Calculated properties

Al3InP3Sb (P3m1), cell parameters taken from InAl3P3As; TASK; theoretical energy gap: 1.1 eV
PtFeP (P4/nmm); DFT-r2SCAN; theoretical energy gap: 0.0 eV
AlGa2P2As (Imm2); DD-RSH-CAM; theoretical energy gap: 2.1 eV
Nb2Ta3CN4 (P3m1); DFT-HSE06; theoretical energy gap: 0.0 eV